Compound; Space group; Theory; Result
Sc2HfCo3; P-3m1, #164; r2SCAN; "plasma frequency 4.41 eV; rms Fermi velocity 5.69 ×10⁵ m/s; resistivity times mean free path 14.8 ×10⁻¹⁶ Ω m²; lowest plasma frequency 4.23 eV; highest plasma frequency 4.50 eV; resistivity times mean free path along best axis 14.2 ×10⁻¹⁶ Ω m²"
V4Cr5Al; P4/mmm, #123; r2SCAN; "reflectance (450 nm) 56 %; reflectance (550 nm) 53 %; reflectance (633 nm) 49 %; reflectance (650 nm) 48 %"
Tb2Si2O7; P-1; r2SCAN; "electron mass (at 2° from the normal to the ab plane) 0.56 m_e; electron mass (at 12° from a) 0.59 m_e; electron mass (at 12° from the normal to the ac plane) 0.62 m_e"
Sc2Rh3Al; Cmmm, #65; r2SCAN; volume 15 Å³/atom
V5W2Mo4; C2/m; r2SCAN; "colour CIELAB (L*) 81; colour CIELAB (a*) 0.00; colour CIELAB (b*) 2; colour CIELAB (C*) 2"
Zr2Ta4Zn3C3; C2/c, #15; r2SCAN; "electrons per atom (filled shells, Zr 4d) 3.0; band centre from the Fermi level (filled shells, Zr 4d) -2.61 eV; electrons per atom (filled shells, Ta 5d) 4.1; band centre from the Fermi level (filled shells, Ta 5d) -3.10 eV; electrons per atom (filled shells, Zn 3d) 9.9; band centre from the Fermi level (filled shells, Zn 3d) -7.12 eV"
BePtF6; R-3, #148; r2SCAN; "energy above hull 52 meV/atom; cohesive energy 4.01 eV/atom; density 6.48 g/cm³; formation energy with spin-orbit coupling -2.182 eV/atom"
Eu2CuGe4O12; P-1, #2; r2SCAN; magnetisation 0.59 T